| Crystal | Theory | Al–F bond length in the adsorbate [Å] |
|---|---|---|
| Al(CH3CH(CH2)CH3)2F adsorbed on Al-terminated Al3Ta(110) | rev-vdW-DF2 | 1.89 |